Formula & Method & Remark & lg(k′/s⁻¹) at 200 °C and 100 Pa coreactant partial pressure, pseudo-first-order & lg(k′/s⁻¹) at 300 °C and 100 Pa coreactant partial pressure, pseudo-first-order & lg(k′/s⁻¹) at 400 °C and 100 Pa coreactant partial pressure, pseudo-first-order \\
\hline
gas-phase reaction NbF5 + SiH4 → NbHF4 + SiH3F & transition-state theory on ωB97M(2)//PBE0-D3(BJ) & not checked against measurements & -5.6 & -4.1 & -3.0 \\
gas-phase reaction Ge(NMe2)4 + NH3 → Ge(NH2)(NMe2)3 + HNMe2 & transition-state theory on ωB97M(2)//PBE0-D3(BJ) & not checked against measurements; the barrier from the reactants' complex may be much higher & -11.7 & -9.2 & -7.4 \\